Calculated properties

When a vacancy–vacancy defect pair (v_{O}–v_{O}) in polar orthorhombic HfO2 (space group No. 29) (charge +1, spin 1/2, on the O site with 3 Hf at a mean 2.10 Å and the O site with 4 Hf at a mean 2.18 Å, about C1 symmetry, nucleus: O with 3 Hf at 2.05 to 2.16 Å, 2.11 Å from the atom with the most spin) is calculated with DD-PBE0 on HSE06 geometries (remark: the electron may be partly the host's own), the ¹⁷O A_iso is -10.7 MHz, the ¹⁷O anisotropic HFCC A_aniso (A∥ = A_iso + 2A_aniso) is -3.03 MHz, the ¹⁷O quadrupolar coupling constant C_Q is 0.93 MHz and the N↑ − N↓ in the atom's Voronoi cell is 0.042 electrons.

When L12 NbZn3 (space group No. 221) is calculated with RPBE//rev-vdW-DF2 (remark: not checked against measurements), the enthalpy of formation is -0.15 eV per atom.

We ran HSE06 on r2SCAN+rVV10 geometries on monoclinic (P21/c) ZrO2 with Al on 6.25% and Y on 6.25% of cation sites and compensating vacancies on 3.12% of O sites (stress-free, one quasi-random Zr28Al2Y2O62 cell) (remark: not checked against measurements; a more distorted form of the stress-free polar phase is lower) and found that its highest occupied state relative to that of the ferroelectric Pca2_1 phase (anion alignment) is 0.04 eV and its ΔE_CBM vs polar Pca21 phase (anion alignment) is 0.23 eV.

We ran harmonic transition-state theory on RPBE//rev-vdW-DF2 on H2_ads + Cl_ads -> HCl_ads + H_ads on TiN(100) (mixed N/Ti-terminated) (remark: freeing the products takes more than this barrier; a reactant or product has no intact minimum) and found that its log₁₀(k_1/s⁻¹), forward step, per site with θ = 1 for each adsorbed reactant, T = 200 °C is -5.9, its log₁₀(k_1/s⁻¹), forward step, per site with θ = 1 for each adsorbed reactant, T = 300 °C is -2.7 and its log₁₀(k_1/s⁻¹), forward step, per site with θ = 1 for each adsorbed reactant, T = 400 °C is -0.4.

When Ge on Al's site next to a vacancy of O in alpha-Al2O3 (space group R-3c) (charge -2, spin 1/2, about C1 symmetry, nucleus: O with 4 Al at 1.84 to 2.19 Å, 3.3 Å from the atom with the most spin) is calculated with HSE06 hybrid DFT, the p contribution to the site's PAW-sphere spin magnetisation is 0.020 electrons.

When the reaction HCHO* → CH2* + O* on Mo(111) is calculated with rev-vdW-DF2 (remark: this method missed its lab check), the reaction barrier measured from the adsorbed reactant is 0.59 eV and the transition-state energy relative to the gas-phase reactant is -1.61 eV.

When La3TiBi5 (space group P63/mcm) (r2SCAN structure) is calculated with r2SCAN+SOC + Boltzmann transport with a constant mean free path (remark: the same calculation in r2SCAN missed its lab check; without dispersion, so weakly bound layers or chains may lie too far apart; the mean Hall coefficient's sign depends on the scattering that is assumed; so anisotropic that a polycrystal's value can lie far from the mean), the 1/(e·abs(mean R_H)) at 295 K is 1.24 ×10²² cm⁻³ and the μ_H/λ at 295 K (mean free path λ in nm) is 1.21 cm² V⁻¹ s⁻¹.

When gaseous B(OiPr)2 (name: diisopropoxoboron) is calculated with ωB97M-V without VV10//ωB97X-D3(BJ) (remark: not checked against measurements), the isotropic static electronic polarizability is 15.6 Å^3.